First-principles data

| formula | system | method | remark | activation barrier [eV] |
|---|---|---|---|---|
| otherwise H-terminated Si(001)-(2×1) with nonrebonded SB steps | reaction SiH2Cl* + H* → SiH2* + HCl(g) (elimination from an adsorbed fragment; the group's Cl leaves with the other site's H) at two neighbouring atoms of a step's edge (Si-SiH2Cl and Si-H), 4.73 nm² cell | HSE06-D3(BJ)//r2SCAN+rVV10 | not checked against measurements; a lower path may exist | 2.91 |